DFT results

a-AlF3, ligand transfer F* + AlCl(CH3)2 → Cl* + AlF(CH3)2, which hands Cl to a top Al atom (originally bonded to 5 F), 1.39 nm² slab cell | r²SCAN+rVV10 (remark: one site of one small amorphous model) | length of the new Cl-Al bond in the product 2.08 Å
t-Hf0.5Zr0.5O2 (110) slab in vacuum (P42/nmc, 7 cation layers), 3.6 x 3.6 x 5.2 Å reference cell for hkl, interleaved Hf and Zr planes, uncovered surfaces | r²SCAN+rVV10 (remark: not checked against measurements; the film left that phase as it relaxed, and what it became depends on the search) | spacing between cation layers 1 and 2 (counted from the face with the higher vacuum level) 2.694 Å | spacing between cation layers 2 and 3 (counted from the face with the higher vacuum level) 2.637 Å | spacing between cation layers 3 and 4 (counted from the face with the higher vacuum level) 2.662 Å | spacing between cation layers 4 and 5 (counted from the face with the higher vacuum level) 2.643 Å | spacing between cation layers 5 and 6 (counted from the face with the higher vacuum level) 2.660 Å | spacing between cation layers 6 and 7 (counted from the face with the higher vacuum level) 2.653 Å
amorphous multicomponent oxide with In, Ga and Zn cations in a mole ratio of 3:1:1, O atom (bonded to 3 In; 3.72 Å from the defect) at an O vacancy (charge +2; the missing O was bonded to 2 In and 2 Zn; nearest metals In at 2.2 Å, In at 2.3 Å, Zn at 2.4 Å, Zn at 2.8 Å and Zn at 3.0 Å) | LAK on r²SCAN geometries (remark: such values missed their lab check; a learned potential made the glass) | quadrupole coupling C_Q of ¹⁷O 4.78 MHz
a-TiO2 (4.1 OH/nm²), bis(ethylcyclopentadienyl)ruthenium adsorbed on a full inhibitor layer of acetic acid (bound by AcOH + OH* → C2H3O2* + H2O; 4.1 per nm²), in-plane cell area 1.46 nm² | transition-state theory on optB88-vdW//r²SCAN+rVV10 (remark: not checked against measurements; one patch of a glass that a learned potential made; with estimated vibrations) | Arrhenius activation energy of molecular desorption (250 °C) 1.16 eV | log10 of the rate constant of molecular desorption in s⁻¹ (150 °C) 4.4 | log10 of the rate constant of molecular desorption in s⁻¹ (250 °C) 7.1 | log10 of the rate constant of molecular desorption in s⁻¹ (350 °C) 8.9
wurtzite-structure AlN containing 16.7 at.% calcium and 16.7 at.% hafnium relative to total cations, (0001) film, +3% biaxial strain, one Al32Ca8Hf8N48 SQS, single-domain | LDA (remark: the same calculation in r2SCAN+rVV10 missed its lab check) | piezoelectric constant d33,f of a clamped film (along its normal) 19.35 pm/V
amorphous InGaZnO4 quenched at 270 K/ps, O atom (bonded to 2 In, 1 Ga and 1 Zn at 1.85 to 2.57 Å), non-defective cell, melt-quench realization 6 | r2SCAN (remark: such values missed their lab check; a learned potential made the glass) | quadrupole coupling C_Q of ¹⁷O 2.10 MHz | field-gradient asymmetry η 0.83
bare m-ZrO2(-111) surface, F atom (bonded to 2 Zr of the surface) of reacted XeF2 (split into Xe (on Zr) and 2 × F (on Zr)), surface coverage 0.75 nm⁻² | r²SCAN ΔSCF on r²SCAN+rVV10 geometries (remark: its lab check passed, but had no case like this; other products may be lower) | core-level F 1s binding energy (from the vacuum level of the adsorbate-free surface, calibrated to one measured line) 689.90 eV
individual Pt atom on a free-standing 1H-TaS2 monolayer in which O occupies one S site of the upper S plane, at the first-order saddle point of the penetration path | rev-vdW-DF2 | height above the sheet's mid-plane 0.82 Å | Bader charge of Pt -0.28 e | Hirshfeld moment of Pt 0.00 μB | net spin moment 0 μB | shortest Pt-S distance 2.34 Å | shortest Pt-Ta distance 2.49 Å
conversion of H3PO4 and Si(OH)3(OSiF3) to SiF3(OP(O)(OH)2) and Si(OH)4 in aqueous medium, undissociated species, c = 1 mol/L, pure H2O as implicit solvent only | PBE0-D3(BJ)/SMD//B3LYP-D4 (remark: checked against only a few measurements) | Gibbs energy of reaction at 25 °C 23.8 kJ/mol
the gas-phase dissociation SnCl3(OCH2CF3) → SnCl2(OCH2CF3) + Cl | PBE0-D3(BJ)//ωB97X-D3(BJ) (remark: not checked against measurements) | bond dissociation energy at 0 K 3.45 eV
adatom on Ru(0001), reaction Ru(acac)2* → Ru(acac)2(g) at the added Ru atom (originally bonded to 3 Ru), 1.57 nm² slab cell | rev-vdW-DF2//r²SCAN+rVV10 (remark: not checked against measurements; its electronic state is in doubt) | desorption energy of the etch product 4.18 eV
the gas-phase protolysis Mo(CH2CHCH2)Cp(CO)2 + HCOOH → Mo(CH2CHCH2)(HCOO)(CO)2 + CpH | PBE0-D3(BJ)//ωB97X-D3(BJ) (remark: the same calculation in ωB97M-V missed its lab check on activation energies; part of the path wasn't followed, so the barrier may be higher) | activation enthalpy at 298 K (from separated reactants, singlet path) 142.1 kJ/mol
bond scission in a free TiF4(C2H4) molecule to form TiF4 and C2H4 | r²SCAN-D4//ωB97X-D3(BJ) (remark: not checked against measurements) | bond dissociation energy at 0 K 0.17 eV
H/Si0.5Ge0.5(100)-(2×1) (1 H per dimer atom) + HCl (2.4 nm⁻²), recoil ejection of GeH2 from the surface, one run with GeH2 recoiling as a unit at an initial 5.174 eV along the outward normal, bound to the surface by 2 Ge–Ge bonds, its Ge starting 3.11 Å below the uppermost atom, 1.22 nm² supercell at 0 K | r²SCAN molecular dynamics | magnetic moment within the GeH2's atomic spheres (at 16.19 fs) 0.00 μB | magnetic moment within the GeH2's atomic spheres (at 31.59 fs) 0.00 μB | magnetic moment within the GeH2's atomic spheres (at 53.59 fs) 0.00 μB | magnetic moment within the GeH2's atomic spheres (at 91.53 fs) 0.00 μB | magnetic moment within the GeH2's atomic spheres (at 146.98 fs) 0.00 μB | magnetic moment within the GeH2's atomic spheres (at 196.54 fs) 0.00 μB
gas-phase dissociation BMe2(SMe) → BMe2 + SMe | B2GP-PLYP-D3(BJ)//ωB97X-D3(BJ) (remark: not checked against measurements) | bond dissociation energy at 0 K 4.49 eV
gas-phase reaction MoOF4 + Si(NH2)(OSiH3)3 → MoO(NH2)F3 + SiF(OSiH3)3, second reactant: a molecular model of an amino group on oxide; surface modeled: silicon oxynitride | PW6B95-D3(BJ)//ωB97X-D3(BJ) (remark: not checked against measurements) | activation enthalpy at 298 K (from separated reactants, singlet path) -20.3 kJ/mol
gas-phase dissociative ionization e⁻ + Ir(Me-amd)(C2H4)2 → Ir(C2H4)2⁺ + Me-amd + 2 e⁻, Me-amd: N,N'-dimethylacetamidinato | PBE0-D3(BJ)//ωB97X-D3(BJ) (remark: not checked against measurements; a ground state's spin is unsure) | thermochemical threshold energy at 0 K 10.87 eV
uncovered Pt(111) substrate, one impact of a neutral 14.3 eV Xe atom, 45° off-normal incidence, aimed along a line 1.17 Å from one top-layer Pt atom and 1.94 Å from another, substrate temperature 0 K | r²SCAN molecular dynamics (remark: one trajectory, not a mean) | kinetic energy of the atoms that stay (at the run's end, after 338 fs) 2.88 eV | gain in potential energy (at the run's end, after 338 fs) 2.17 eV | energy carried off by the damping that stands for the surrounding solid (at the run's end, after 338 fs) 1.77 eV
amorphous In-Ga-Zn oxide (In:Ga:Zn = 1:3:6), O atom (bonded to 1 Ga and 3 Zn; 2.89 Å from the defect) at an O vacancy holding two H (charge +2; as one H on metal and a hydroxyl; the missing O was bonded to 1 In, 1 Ga and 1 Zn; nearest metals Ga at 2.1 Å, Zn at 2.5 Å, In at 2.7 Å, Zn at 3.3 Å and Ga at 3.5 Å) | LAK on r²SCAN geometries (remark: such values missed their lab check; a learned potential made the glass) | quadrupole coupling C_Q of ¹⁷O -1.39 MHz
TiSi2 (space group Cmcm), interstitial O, most stable site, O next to 2 Si and 2 Ti, O taken from O2 gas | RPBE on rescaled r²SCAN geometries (remark: not checked against measurements) | solution energy (without zero-point energy) -0.23 eV | solution energy (with zero-point energy from r2SCAN) -0.18 eV
Si2H6* → 2 SiH3* on F-precovered Mo(110) (7.1 F/nm²), slab cell with a surface area of 1.12 nm² | harmonic transition-state theory on r²SCAN+rVV10//rev-vdW-DF2 (remark: the same calculation in rev-vdW-DF2 missed its lab check on clean surfaces' barriers; the layer rearranges into a higher form than its reference, and a lower one may exist; an adsorbate has partly split; an adsorbed state may be short-lived; it may split as it lands; further bonds break past the saddle) | log10 of the forward rate constant in s⁻¹ (200 °C) 8.8 | log10 of the forward rate constant in s⁻¹ (300 °C) 9.5 | log10 of the forward rate constant in s⁻¹ (400 °C) 10.0
electron-impact fragmentation of NbFCl gas into the cation NbF⁺ and the atomic anion Cl⁻ | B2GP-PLYP-D3(BJ)//ωB97X-D3(BJ) (remark: not checked against measurements; an electronic state is unsure) | thermochemical threshold energy at 0 K 8.98 eV
4H-SiC (space group P63mc), O on C's site, 4H polytype, hexagonal (h) C site, charge +2, no free-carrier scattering, 1e20 defects/cm³, averaged over directions | HSE06 (partly with r²SCAN force constants) + T-matrix and Boltzmann transport (remark: the same calculation in r2SCAN missed its lab check on dopants that give free carriers; the defect's scattering is probably a little low) | lattice thermal conductivity at 200 K 458 W/(m K) | lattice thermal conductivity at 400 K 185 W/(m K) | lattice thermal conductivity at 600 K 121 W/(m K)
substitutional B at a site 1.2 Å below the Cu(110) surface, B shifts off the site during geometry optimization | RPBE on rescaled rev-vdW-DF2 geometries (remark: the same calculation in rev-vdW-DF2 missed its lab check on pure metals; a whole plane shifted sideways, so it may depend on the slab's size; reference state: a whole plane shifted sideways, so it may depend on the slab's size) | segregation energy (from the like site 3.7 Å deep, negative if this site is favored) -0.45 eV
a-SiO2 (4.1 OH/nm²), reaction O-H* + AlCl3 → O-AlCl2* + HCl, at a gas pressure of 10 Pa, in a 1.45 nm² simulation cell | transition-state theory on rev-vdW-DF2//r²SCAN+rVV10 (remark: this method missed its lab check on sticking probabilities; one patch of a glass that a learned potential made; the adsorbed and transition states count from slightly different forms of the surface; the slab has a lower form) | Arrhenius activation energy of the reaction from the adsorbed state (250 °C) 0.59 eV | log10 of the rate constant of the reaction from the adsorbed state in s⁻¹ (250 °C) 6.1
elementary step NH2NH* + * → NHNH* + H* on Ir(211) | harmonic transition-state theory on rev-vdW-DF2 (remark: this method missed its lab check on barriers) | log10 of the forward rate constant in s⁻¹ (200 °C) 7.8 | log10 of the forward rate constant in s⁻¹ (300 °C) 8.9 | log10 of the forward rate constant in s⁻¹ (400 °C) 9.6 | log10 of the backward rate constant in s⁻¹ (300 °C, per site at unit coverages) 1.5
rhombohedral Rb4Au7Sn2 (space group R-3m), geometry optimized at the r²SCAN level | r²SCAN + SOC + Boltzmann transport with a constant mean free path (remark: not checked against measurements) | transverse orbital magnetoresistance Δρ/ρ (averaged over three axes, with field times mean free path at 100 T nm) 1.4 % | transverse orbital magnetoresistance Δρ/ρ (averaged over three axes, with field times mean free path at 1000 T nm) 36 % | longitudinal orbital magnetoresistance Δρ/ρ (averaged over three axes, with field times mean free path at 100 T nm) 0.93 % | longitudinal orbital magnetoresistance Δρ/ρ (averaged over three axes, with field times mean free path at 1000 T nm) 27 %
asymmetric 40° grain boundary (8 -5 2)/(1 -3 1) in L10 TiAl | PBEsol + Landauer transport (remark: the same calculation in r2SCAN missed its lab check on pure metals' clean boundaries; a form of nearly equal energy has another resistance; without spin, though a magnetic state lies lower) | specific resistance 1.68 fΩ m² | mean electron reflection probability 59.7 % | Landauer conductance per area 0.3548 ×10¹⁵ S/m²
monoclinic hafnium oxide (space group P2_1/c), C at an interstitial site, charge +3, spin 1/2, about C1 symmetry, nucleus: O with 1 C at 1.39 Å and 3 Hf at 2.24 to 2.30 Å, 1.39 Å from the atom with the most spin | HSE06 (remark: this charge is never the stable one) | isotropic ¹⁷O hyperfine coupling a -23.1 MHz | axial ¹⁷O hyperfine coupling b (A∥ = a + 2b) -13.5 MHz | quadrupole coupling eQVzz/h of ¹⁷O -7.53 MHz | field-gradient asymmetry η 0.18 | net spin on the atom (in its Voronoi cell) 0.072 electrons | net s spin on the atom (in its PAW sphere) 0.003 electrons
gaseous [NbF5]2 | PBE0-D3(BJ) | dipole moment 0.00 D | HOMO energy -12.44 eV | calculated HOMO-LUMO gap 8.43 eV | zero-point energy 63.4 kJ/mol | standard entropy at 298 K 516 J/(mol K) | harmonic wavenumber of the strongest infrared band 741 cm-1
gas-phase reaction TiF3 → TiF2 + F | ωB97M-V//PBE0-D3(BJ) | reaction enthalpy at 298 K 609.6 kJ/mol
amorphous ternary oxide containing indium and zinc in a mole ratio of 2 to 1, In atom (bonded to 6 O; 2.73 Å from the defect) at interstitial H (charge +1; as a hydroxyl; nearest metals Zn at 2.4 Å, Zn at 2.5 Å, In at 2.6 Å, In at 2.7 Å and In at 2.9 Å) | LAK on r²SCAN geometries (remark: such values missed their lab check, which had only other elements; a learned potential made the glass) | quadrupole coupling C_Q of ¹¹⁵In -137 MHz